| Crystal | Space group | System | Functional | Bulk modulus B [GPa] |
|---|---|---|---|---|
| Zr3PtNiCuAl3 | P-6 | - | MACE-MPA-0 (machine-learned potential) | 130 |
| Mo3Mg | Pm-3n | on the lattice of Mo3Zn | r2SCAN | 247 |
| trigonal O2SbTi3 | P-3m1 | - | HISS | 183 |
| orthorhombic SiSn | Pnnm | - | PBEsol | 63 |
| tetragonal Ca2Rh | I4/mmm | - | PBEsol | 33 |
| Ti4RuRh | P4/mmm | - | SevenNet-0 (machine-learned potential) | 178 |
| orthorhombic GeLaNi4 | Cmmm | - | MACE-MPA-0 (machine-learned potential) | 132 |
| rhombohedral RhSe2Tl | R-3m | - | PET-OMat-S (machine-learned potential) | 46 |
| cubic CdHg3S4 | P-43m | at the lattice parameters of MgHg3S4 | r2SCAN | 68 |
| tetragonal NiV8 | I4/mmm | - | MEAM (force field) | 170 |
| tetragonal Pt2TaTi5 | P-4m2 | at the lattice parameters of TaTi5Fe2 | EAM (force field) | 181 |
| cubic Ti2U | Fd-3m | - | r2SCAN | 103 |